Q: What does HSE03 give for a (110)-oriented CoPt2 surface [I4/mmm, no. 139] (3.8 Å thick film)?
A: The magnetization M is 1.07 Bohr magnetons per atom.

Q: What does PBEsol give for a (0001)-oriented VSn2 surface [P6_422, no. 181] (12.1 Å thick film) (remark: doubtful)?
A: The magnetization M is 0.13 Bohr magnetons per atom.

Q: What does HSE06 give for a (11-20)-oriented RuTlTeO6 surface [P312, no. 149] (7.9 Å thick film)?
A: The magnetization M is 0.04 Bohr magnetons per atom.

Task: estimate the rVV10+U+SOC result for a (001)-oriented Cd2CuP2O8 surface [P-1, no. 2] (6.5 Å thick film).
Answer: magnetization M 0.08 Bohr magnetons per atom

Q: What does PBEsol give for Zr4FeCo3 [I4/mmm, no. 139] (remark: doubtful: it relaxed to a cell whose proportions differ from the given one's by over 8%)?
A: The magnetization M is 0.30 Bohr magnetons per atom.

Task: estimate the PBEsol result for a (110)-oriented B2 ZrCo surface [Pm-3m, no. 221] (13.3 Å thick film) (remark: not the ground state).
Answer: magnetization M 0.03 Bohr magnetons per atom

Q: What does PBEsol give for a (010)-oriented Mn2Co3Si surface [Cmmm, no. 65] (11.9 Å thick film)?
A: The magnetization M is 1.44 Bohr magnetons per atom.

Q: What does r2SCAN+rVV10 give for the (100) surface of CaPdMnGe2 [I-4m2] (6.2 Å film)?
A: The magnetization M is 0.80 Bohr magnetons per atom.

Q: What does LDA give for Co3PdNi [Cmcm]?
A: The magnetization M is 1.17 Bohr magnetons per atom.

Q: What does HSE06 give for a (110)-oriented Fe4Pd4Ni surface [I4/mmm, no. 139] (11.4 Å thick film) (remark: doubtful: the cells may be in different spin or electronic states, so their differences needn't come from the stated change)?
A: The magnetization M is 1.71 Bohr magnetons per atom.

Q: What does r2SCAN give for the (010) surface of CoAu5In4 [Cm] (8.8 Å film)?
A: The magnetization M is 0.19 Bohr magnetons per atom.

Task: estimate the r2SCAN result for YMoO4 [I41/amd].
Answer: magnetization M 0.17 Bohr magnetons per atom

Q: What does PBEsol give for a (11-20)-oriented BaGdO2 surface [R-3m, no. 166] (5.3 Å thick film)?
A: The magnetization M is 1.88 Bohr magnetons per atom.

Q: What does r2SCAN+rVV10 give for a (110)-oriented Cs2CrF6 surface [Fm-3m, no. 225] (9.4 Å thick film)?
A: The magnetization M is 0.22 Bohr magnetons per atom.

Task: estimate the AM05 result for CoNi [Pnma].
Answer: magnetization M 1.18 Bohr magnetons per atom
Experiment gives Co0.5Ni0.5 (alloy, Fm-3m) a saturation moment per atom of 1.14 μB.

Q: What does PBEsol give for a (110)-oriented FeCo5Al4 surface [P4/mmm, no. 123] (6.0 Å thick film)?
A: The magnetization M is 0.49 Bohr magnetons per atom.